{"compound": "Mg-doped 3C-SiC (F-43m, 7.6×10²⁰ cm⁻³, 1.56% of C sites substituted)", "system": "periodic array of neutral dopants, at the undoped r2SCAN lattice, site symmetry 3m, no spin-orbit coupling", "method": "HSE06 on r2SCAN geometries", "remark": "not checked against measurements", "calculated band gap of the undoped host [eV]": 2.223}